Q: What does PBEsol+DMFT at 600 K, paramagnetic give for MgZn2FeSn2O8 (P2221) (double counting: following, bands: pbesol, kelvin: 600)?
A: The E_g (DMFT, paramagnetic) is 0.9 eV, the DMFT long-time local moment along one axis in the paramagnetic state, maximum over sites is 3.85 Bohr magnetons and the max. local √⟨m_z²⟩ (DMFT) is 3.87 Bohr magnetons.